DFT results

SrAgP(101̄0)/ScNiSb(100) by r2SCAN+rVV10 with HSE06 band edges => valence offset (film less substrate) -0.122 eV, conduction offset (film less substrate) 0.461 eV
R-3m B(11-20) on P3121 GeO2(10-11) by r2SCAN+rVV10 with HSE06 band edges => valence offset (film less substrate) 5.36 eV, conduction offset (film less substrate) 1.98 eV
Ca₂PI(101̄4)/MgO(100) by r2SCAN+rVV10 with HSE06 band edges => valence offset (film less substrate) 2.67 eV, conduction offset (film less substrate) -1.70 eV
F-43m CdS(110) on Pnnm OsSb2(010) by r2SCAN+rVV10 with HSE06 band edges => valence offset (film less substrate) -1.11 eV, conduction offset (film less substrate) 0.116 eV
R3m BaTiO3(11-20) on Fd-3m Ge(110), fit 2 by r2SCAN+rVV10 with HSE06 band edges => valence offset (film less substrate) -3.74 eV, conduction offset (film less substrate) -0.746 eV [measured: the interface of Ge with BaTiO3: conduction band offset = 0.1 eV (in size, approximate; epitaxial a-axis film on Ge with half-monolayer Sr template)]
Dy₂O₂Te(103)/MgGeO₃(110) by r2SCAN+rVV10 with HSE06 band edges (remark: 4f levels left out) => valence offset (film less substrate) 3.47 eV, conduction offset (film less substrate) 0.556 eV
LaCuOS(001)/BaZrN₂(001), lattice match 2 by r2SCAN+rVV10 with HSE06 band edges => valence offset (film less substrate) -0.235 eV, conduction offset (film less substrate) 0.638 eV
LiAlSi(110)/cubic CdSe(110) by r2SCAN+rVV10 with HSE06 band edges => valence offset (film less substrate) 1.48 eV, conduction offset (film less substrate) 0.549 eV
BaGeO₃(001)/hexagonal MoTe₂(0001) by r2SCAN+rVV10 with HSE06 band edges => valence offset (film less substrate) -1.94 eV, conduction offset (film less substrate) 2.36 eV
SrS(100)/ZnSnSb₂(100), lattice match 3 by r2SCAN+rVV10 with HSE06 band edges => valence offset (film less substrate) -0.882 eV, conduction offset (film less substrate) 2.17 eV
GdNbO₄(010)/Sr₂Sn(100) by r2SCAN+rVV10 with HSE06 band edges (remark: 4f levels left out) => valence offset (film less substrate) -4.83 eV, conduction offset (film less substrate) -0.173 eV
Pm-3m PbTiO3(100) on Cmcm InBr(010) by r2SCAN+rVV10 with HSE06 band edges => valence offset (film less substrate) -1.89 eV, conduction offset (film less substrate) -0.492 eV
MgO(100)/LuNiSb(100), lattice match 4 by r2SCAN+rVV10 with HSE06 band edges => valence offset (film less substrate) -3.51 eV, conduction offset (film less substrate) 2.84 eV
C2/m Zn2V2O7(110) on P63/mmc BN(0001) by r2SCAN+rVV10 with HSE06 band edges => valence offset (film less substrate) -1.98 eV, conduction offset (film less substrate) -4.04 eV
cubic GeTe(110)/NaYS₂(101̄4) by r2SCAN+rVV10 with HSE06 band edges => valence offset (film less substrate) 1.82 eV, conduction offset (film less substrate) -1.08 eV
RbPrSe₂(101̄4)/B₆P(101̄1) by r2SCAN+rVV10 with HSE06 band edges (remark: 4f levels left out) => valence offset (film less substrate) 0.0531 eV, conduction offset (film less substrate) -0.635 eV
Na₂Te(111)/Si(111) by r2SCAN+rVV10 with HSE06 band edges => valence offset (film less substrate) -1.12 eV, conduction offset (film less substrate) 0.483 eV
RbBr(100)/HfO₂(001) (Pbca) by r2SCAN+rVV10 with HSE06 band edges => valence offset (film less substrate) 0.540 eV, conduction offset (film less substrate) -0.109 eV
F-43m AlAs(110) on P21/m Bi2In4S9(001) by r2SCAN+rVV10 with HSE06 band edges => valence offset (film less substrate) 0.838 eV, conduction offset (film less substrate) 0.514 eV
tetragonal HfO₂(100)/InSe(0001) (P6̄m2), lattice match 2 by r2SCAN+rVV10 with HSE06 band edges => valence offset (film less substrate) -1.17 eV, conduction offset (film less substrate) 4.03 eV
Pm-3m KMgF3(100) on Fm-3m BaO(100) by r2SCAN+rVV10 with HSE06 band edges => valence offset (film less substrate) -3.96 eV, conduction offset (film less substrate) 2.61 eV
BaZrO₃(100)/rhombohedral InSe(0001) by r2SCAN+rVV10 with HSE06 band edges => valence offset (film less substrate) -0.845 eV, conduction offset (film less substrate) 2.71 eV
TiO₂(112) (I4₁/amd)/WO₃(001) by r2SCAN+rVV10 with HSE06 band edges => valence offset (film less substrate) 0.229 eV, conduction offset (film less substrate) 2.16 eV
R-3m KYS2(0001) on P4mm BaTiO3(100), fit 3 by r2SCAN+rVV10 with HSE06 band edges => valence offset (film less substrate) 2.93 eV, conduction offset (film less substrate) 2.90 eV